Computed values

| crystal | symmetry | system | functional | remark | result | experiment |
|---|---|---|---|---|---|---|
| orthorhombic GaBSbAs | Pmm2 | - | GGA-PBEsol | - | reflectance at 589 nm 41.43 %; refractive index at 589 nm 4.428; extinction coefficient at 589 nm 0.882; refractive index at 193 nm 1.075; extinction coefficient at 193 nm 2.664 | - |
| cubic copper(I) tetracyanoborate (CuBC₄N₄) | P4̄3m | +1% biaxial strain parallel to (110) | GGA-PBEsol | - | volume 15.5 Å³/atom | - |
| V5Pd | P4/mmm | +1.6% biaxial strain in the (001) plane, other dimensions held | OFR2 | - | theoretical band gap 0.00 eV | - |
| monoclinic HfZrTa₄Mo₂C₆ | Pm | -0.75% biaxial strain parallel to (010) | r²SCAN | - | density of states within about 0.4 eV of the Fermi level 0.258 states/eV per atom; energy relative to the unstrained cell 2.516 meV/atom; mean in-plane stress, positive in tension -4.349 GPa | - |
| tetragonal Zn₂N | P4₂/mnm | - | BLYP | - | density of states within about 0.2 eV of the Fermi level 0.397 states/eV per atom | - |
| Zr3Pd3Al2Ga | Ama2 | - | r²SCAN | - | reflectance at 589 nm 58.06 %; refractive index at 589 nm 3.735; extinction coefficient at 589 nm 3.634; refractive index at 193 nm 1.385; extinction coefficient at 193 nm 2.008 | - |
| rhombohedral Cs₂LuScSe₄ | R3̄m | - | SevenNet-0 (machine-learned potential) | - | lowest optical phonon at the zone centre (negative if imaginary) 28.80 cm⁻¹ | - |
| trigonal triuranium octaoxide (U₃O₈) | P3̄1m | +5.4% [11̄00]/[112̄0] shear strain | GGA-PBEsol | - | largest spin moment on one atom 0.744 μB; energy relative to the unstrained cell 8.959 meV/atom; shear stress 4.031 GPa | - |
| C10H10Fe | P21/c | at 4 GPa | HSE06+D3 | - | longest distance from Fe to its first shell of neighbours 2.036 Å; change in volume -18.16 % | - |
| monoclinic La₅Sn₂O₁₂ | C2/m | - | HISS | - | density of states within about 0.4 eV of the Fermi level 0.627 states/eV per atom | - |
| SrAg2SnS3Se | P1 | - | r²SCAN | - | onset of strong absorption (10 per μm) 2.392 eV; reflectance at 589 nm 26.18 %; refractive index at 589 nm 3.086; extinction coefficient at 589 nm 0.170; refractive index at 193 nm 2.044; extinction coefficient at 193 nm 1.766 | - |
| trigonal antimony triselenide (Sb₂Se₃) | P3̄m1 | - | r2SCAN+D3(BJ) | - | density 5.804 g/cm³; mean distance to the nearest neighbour 2.826 Å; lattice constant a 4.014 Å; lattice constant c 9.850 Å; mean distance from the Sb site to its 6 nearest neighbours 2.884 Å | Sb2Se3 (orthorhombic, Pnma): density = 5.81 g/cm³ |
| CsLuCl2Br2 | R3m | at 1.5 GPa | r2SCAN+rVV10 | doubtful | mean electron effective mass 1.59 m_e | - |
| orthorhombic CoFeBi₂O₈ | Cmmm | - | HSE | - | largest spin moment on one atom 2.489 μB | - |
| trigonal Nb₃TiB₂Sn₂ | P3m1 | - | GGA-PBEsol | - | volume 15.9 Å³/atom | - |
| orthorhombic ZrTiSi₃ | Cmmm | - | PET-OMat-S (machine-learned potential) | without LO-TO splitting | highest zone-center phonon frequency 427 cm-1 | - |